First-principles data

Within DFT (r2SCAN), CoIrSb2O8 (P-1) is found to have a mean Co–neighbor distance (6 nearest neighbors) of 1.884 Å.